{"compound": "Cu3NiV4O14", "space_group": "P1, No. 1", "method": "HSE06", "heat of formation [eV atom⁻¹]": -1.90}
{"compound": "Zr2AuC", "space_group": "Cmcm, No. 63", "system": "(100) slab, thickness t = 4.9 Å", "method": "HSE06", "theoretical energy gap [eV]": 0.00}